Computed values

DFT (r2SCAN) run on cubic ordered Ga₀.₂₅Al₀.₇₅P [P-43m], Nb replacing Al, ordered alloy finished: net atomic charge of Nb from Bader analysis, defect charge state +2 = 1.62 e, net atomic charge of Nb from Bader analysis, defect charge state +1 = 1.51 e, net atomic charge of Nb from Bader analysis, defect charge state 0 = 1.34 e